Simulation summary

1. gaseous BiF2, name: bismuth difluoride: ωB97M-V//ωB97X-D3(BJ) Bi 6p share of the orbital emptied by vertical ionization 86 %, F 2p share of the orbital emptied by vertical ionization 10 %, root-mean-square radius of the orbital emptied by vertical ionization 1.7 Å
2. gaseous ZnMe(dmae), name: (2-dimethylaminoethoxo)(methyl)zinc: binary-encounter-Bethe (BEB) theory on Hartree-Fock orbitals with an ωB97M-V threshold (remark: not checked against measurements) peak total electron-impact ionization cross section 19.2 Å², electron energy at the peak of the ionization cross section 83 eV
3. N_O in the TiN(001)/m-HfO₂(010)/TiN(001) stack with 3.7 excess O per nm², site coordinated to 2 Hf and 1 Ti, 2.1 Å from the electrode's surface plane at interface 1, 9.4×10¹³ cm⁻²: DFT (PBEsol) (remark: one site in one model) number of Bader electrons that the electrode gains from the defect -0.22, Bader charge of the N atom -1.54 e
4. amorphous In-Ga-Zn oxide (In:Ga:Zn = 10:1:1), O atom (bonded to 3 In and 1 Zn; 3.43 Å from the defect) at interstitial H (charge -1; as H on metal; nearest metals In at 1.9 Å, In at 1.9 Å, In at 2.4 Å, Zn at 2.7 Å and In at 3.0 Å): r2SCAN meta-GGA (remark: not checked against measurements; a learned potential made the glass; usually not the lowest form at this charge; without the cell's charged background, about 0.2 eV higher per unit of positive charge; with the core hole its sign may differ) initial-state O 1s binding-energy shift (relative to its element's mean in the defect-free film) -0.27 eV, initial-state O 1s binding-energy shift (relative to the same atom without the defect) 0.05 eV
5. bare Si(100), with buckled dimers (p(2×2)), Cl atom (in ClSi; bonded to Si) of reacted SiCl2 (split into ClSi (on Si) and Cl (on Si)), coverage 0.85 per nm²: PBEsol ΔSCF on r²SCAN+rVV10 geometries (remark: not checked against measurements; other products may be lower) core-level Cl 2p3/2 binding-energy shift (relative to Cl bonded to Si in gaseous SiCl2) -1.89 eV
6. clean Cu(111), ordered monolayer of the alcohol C12H26O (R-OH → RO* + ½ H2, R = dodecyl), 4.55 molecules/nm², 1 per cell: r²SCAN+rVV10 on rev-vdW-DF2 geometries (remark: not checked against measurements) reaction energy per molecule (from the uncoated surface and the gas, negative if favourable) -1.35 eV, work function of the uncoated surface 4.94 eV
7. low-density amorphous structure of InGaZnO₄ at 5.24 grams per cubic centimetre, O atom (bonded to 1 In, 1 Ga and 1 Zn; 3.80 Å from the defect) at an O vacancy holding two H (charge +2; as one H on metal and a hydroxyl; the missing O was bonded to 2 In and 2 Zn; nearest metals Zn at 1.9 Å, Zn at 2.0 Å, In at 2.3 Å, In at 2.7 Å and Ga at 3.5 Å): r2SCAN meta-GGA (remark: such values missed their lab check; a learned potential made the glass) quadrupole coupling C_Q of ¹⁷O 5.63 MHz, field-gradient asymmetry η 0.35
8. slab model of the orthorhombic Pca21 Hf₀.₅Zr₀.₅O₂ (111) surface (free-standing, 5 cation layers), polar axis c, Hf and Zr in alternate planes, at -1.5% biaxial strain, with 1 × (OH⁻ added on the positive face and H⁺ added on the negative face) per 44 Å² cell: one-shot HSE06 on r²SCAN+rVV10 orbitals and geometries (remark: not checked against measurements) surface energy (mean of both faces, relative to the equally strained crystal and free H2O at 0 K) 0.85 J/m², energy relative to the bulk monoclinic (P21/c) phase without strain and free H2O at 0 K 317.7 meV per cation, energy of the equally strained crystal that it was cut from relative to the bulk monoclinic (P21/c) phase without strain 85.2 meV per cation, energy change from the bare film (per pair of charges put on the faces, taking up H2O, negative if favorable) -2.110 eV
9. w-GaN:B with B at 16.7% of cation sites, (0001) epitaxial film, biaxial strain of -1%, alloy modelled by one Ga₄₀B₈N₄₈ SQS, spatially uniform P reversal passing through hexagonal BN-like layers: r²SCAN+rVV10 spontaneous polarization (half the charge switched along c) 145.7 μC/cm², mean travel of the anions relative to the cations 1.258 Å, effective charge of an anion over its travel -2.93 e
10. 8-formula-unit SrTiO₃ perovskite supercell with 3 La substituted for Sr and 3 Al for Ti, single SQS, zero stress, space group P1, pseudocubic axes with a ≤ b ≤ c: PBEsol on r²SCAN+rVV10 geometries (remark: not checked against measurements) mean Born effective charge of O along a -2.83 e, mean Born effective charge of O along b -2.87 e, mean Born effective charge of O along c -2.83 e
11. C–H bond cleavage in adsorbed 1,3-cyclohexadiene to give cyclo[CH₂CHCHCHCHCH]* and H* on Rh(111), chd: 1,3-cyclohexadiene: r²SCAN+rVV10//rev-vdW-DF2 (remark: the same calculation in rev-vdW-DF2 missed its lab check; the saddle is mainly another motion than the bond's breaking; the slab's lower magnetic state isn't used) activation barrier from the adsorbed reactant 0.28 eV, energy of the transition state relative to the gas-phase reactant -2.53 eV
12. the reactant complex of the gas-phase ligand exchange Ti(CH3)Cl3 + AlH3 → TiHCl3 + AlH2(CH3), singlet: ωB97X-D3(BJ) Ti-C distance (bond that the reaction breaks) 2.04 Å, Ti-C Mayer bond order (bond that the reaction breaks) 1.19, Al-H distance (bond that the reaction breaks) 1.70 Å, Al-H Mayer bond order (bond that the reaction breaks) 0.42, Ti-H distance (bond that the reaction forms) 1.80 Å, Ti-H Mayer bond order (bond that the reaction forms) 0.52
13. amorphous In-Ga-Zn oxide (In:Ga:Zn = 2:1:3), O atom (bonded to 3 In and 1 Zn; 3.71 Å from the defect) at interstitial H (charge +1; as a hydroxyl; nearest metals Zn at 2.3 Å, Zn at 2.3 Å, Zn at 2.7 Å, Zn at 2.7 Å and Ga at 2.8 Å): r2SCAN meta-GGA (remark: such values missed their lab check; a learned potential made the glass) quadrupole coupling C_Q of ¹⁷O 3.59 MHz, field-gradient asymmetry η 0.13
14. an O vacancy near the interface of amorphous HfO2 on monolayer WS2, 4.2 Å into the amorphous HfO2 from interface 1, at a site bonded to 3 Hf: HISS (remark: one site in one model; one charge is only metastable; a lower structure may be missing; the same calculation in HSE06 missed its lab check) transition level above valence band of monolayer WS2 (+2/+1) 2.46 eV, transition level above valence band of monolayer WS2 (+2/0) 2.46 eV
15. Co at the Mo/β-Si₃N₄ coincidence phase boundary, (110) plane of Mo against (0001) plane of β-Si₃N₄, 1.05 nm² of interface per solute atom, surface cell ratio 15:2, relative rotation 19.5°, residual Si₃N₄ strain 3.6% / 1.5%: DFT (PBEsol) (remark: the same calculation in r2SCAN missed its lab check; an idealized interface, with no sites tried inside the Si3N4; includes a transfer of charge that parted faces wouldn't have) Rice-Wang change in the work of separation per solute atom (negative if embrittling) (solute on the Si3N4 fracture surface) 1.04 eV
16. gaseous GaH2(C2H4), name: (ethylene)dihydridogallium: ωB97M-V//ωB97X-D3(BJ) (remark: not checked against measurements) adiabatic ionization energy 6.51 eV